With TASK, we obtain for H_i near the a-HfO₂/1L-WSe₂ interface (0.4 Å into the monolayer WSe2 from interface 1, bonded to 1 O at charge +1, bonded to 1 Hf at charge -1) (remark: one site in one model; its depth differs with its charge; the same calculation in HSE06 missed its lab check) a CTL (+1/-1) referenced to the VBM of single-layer WSe₂ of 1.15 eV.